First-principles data

DFT (PBEsol) run on hexagonal lithium iodate, +1% uniaxial strain along [0001] finished: energy relative to the unstrained cell = 0.099 meV/atom, uniaxial stress, positive in tension = 0.577 GPa